Simulation summary

Within transition-state theory on PBEsol, a single copper adatom at an A-type step, with its square microfacet, on Hf(0001) (remark: the same calculation in r2SCAN+rVV10 missed its lab check on barriers) is found to have a per-path rate constant for hopping along the foot of the step at 25 °C of 110000 s⁻¹, a per-path rate constant for hopping along the foot of the step at 100 °C of 3.4e+06 s⁻¹, a per-path rate constant for hopping along the foot of the step at 250 °C of 1.7e+08 s⁻¹ and a per-path rate constant for hopping along the foot of the step at 400 °C of 1.5e+09 s⁻¹.
an adsorbed Mg monomer at a type-B step (triangular microfacet) on Cu(111) was studied in transition-state theory on RPBE with r²SCAN+rVV10's prefactor (remark: the same calculation in r2SCAN+rVV10 missed its lab check on barriers), where its per-path rate constant for hopping along the foot of the step at 25 °C equals 4.5e+09 s⁻¹, its per-path rate constant for hopping along the foot of the step at 100 °C equals 1.6e+10 s⁻¹ and its per-path rate constant for hopping along the foot of the step at 250 °C equals 7.1e+10 s⁻¹.
an adsorbed Au monomer at a type-B step (triangular microfacet) on Zr(0001) was studied in transition-state theory on r²SCAN+rVV10 with PBEsol's prefactor (remark: this method missed its lab check on barriers; the slab's magnetism may be an artefact), where its per-path rate constant for hopping along the foot of the step at 25 °C equals 1.5e+06 s⁻¹, its per-path rate constant for hopping along the foot of the step at 100 °C equals 2.2e+07 s⁻¹, its per-path rate constant for hopping along the foot of the step at 250 °C equals 4.8e+08 s⁻¹ and its per-path rate constant for hopping along the foot of the step at 400 °C equals 2.6e+09 s⁻¹.
an adsorbed Rh monomer at a type-B step (triangular microfacet) on Ag(111) was studied in transition-state theory on RPBE with r²SCAN+rVV10's prefactor (remark: the same calculation in r2SCAN+rVV10 missed its lab check on barriers; the adatom is metastable, as it's lower once it enters or rearranges the surface), where its per-path rate constant for hopping along the foot of the step at 25 °C equals 790000 s⁻¹, its per-path rate constant for hopping along the foot of the step at 100 °C equals 1.6e+07 s⁻¹, its per-path rate constant for hopping along the foot of the step at 250 °C equals 4.7e+08 s⁻¹ and its per-path rate constant for hopping along the foot of the step at 400 °C equals 3.1e+09 s⁻¹.
a single Sn adatom at a close-packed step of Rh(100) was studied in transition-state theory on RPBE with PBEsol's prefactor (remark: the same calculation in r2SCAN+rVV10 missed its lab check on barriers), where its per-path rate constant for hopping along the foot of the step at 25 °C equals 84000 s⁻¹, its per-path rate constant for hopping along the foot of the step at 100 °C equals 2.7e+06 s⁻¹, its per-path rate constant for hopping along the foot of the step at 250 °C equals 1.5e+08 s⁻¹ and its per-path rate constant for hopping along the foot of the step at 400 °C equals 1.3e+09 s⁻¹.